We ran DFT (PBEsol) on tetragonal Ta₂HgO₆ in P4₂/mnm, no. 136 and found that its hole effective mass (harmonic mean over directions) is 2.062 m₀, its Hill shear modulus is 61.74 GPa, its Young's modulus E in the Hill approximation is 167.2 GPa, its C11 is 234.8 GPa, its C12 is 159.9 GPa and its C13 is 159.4 GPa.
We ran DFT (PBEsol) on Ti5Pt4NiGe5 in R3m and found that its hole effective mass (harmonic mean over directions) is 0.799 m₀.
When orthorhombic Au₂TlKI₄ in I222, no. 23 is calculated with hybrid DFT (HSE06) (remark: doubtful: two programs disagree under PBEsol), the hole effective mass (harmonic mean over directions) is 1.188 m₀.
We ran HSE06+D3(BJ) on triclinic C₁₄H₁₀B₂Cl₄O₄ in P1̄, no. 2 (remark: doubtful) and found that its hole effective mass (harmonic mean over directions) is 3.756 m₀.
When Ti3Pd3Ge2Si in Imm2 is calculated with DFT (r2SCAN), the hole effective mass (harmonic mean over directions) is 0.796 m₀.
When triclinic C₃H₅N₉ in P1̄, no. 2 (pressurized to 3 GPa) is calculated with rVV10 (remark: doubtful), the hole effective mass (harmonic mean over directions) is 4.530 m₀.
We ran DFT (r2SCAN) on LaAuO3 in Ama2 and found that its hole effective mass (harmonic mean over directions) is 1.620 m₀.
When tetragonal CdKRbO₂ in I4mm, no. 107 (+3% equibiaxial strain in (001)) is calculated with mBEEF (remark: doubtful), the hole effective mass (harmonic mean over directions) is 2.872 m₀.
We ran DFT-LDA on monoclinic C₆H₁₁F₆N₂P in P2₁/c, no. 14 (remark: doubtful) and found that its hole effective mass (harmonic mean over directions) is 6.745 m₀.
We ran DFT (r2SCAN) on hexagonal IrKS₂ in P6₃/mmc, no. 194 and found that its hole effective mass (harmonic mean over directions) is 0.965 m₀, its Hill shear modulus is 42.30 GPa, its Young's modulus E in the Hill approximation is 107.3 GPa, its C11 is 173.4 GPa and its C12 is 63.93 GPa.
When Cu2C2N2SeS in P3m1 is calculated with DFT (PBEsol), the hole effective mass (harmonic mean over directions) is 0.620 m₀ and the median ħω of optical transitions is 4.952 eV.
When monoclinic PdCaSe₂O₆ in C2/c, no. 15 is calculated with DFT (r2SCAN), the hole effective mass (harmonic mean over directions) is 1.739 m₀.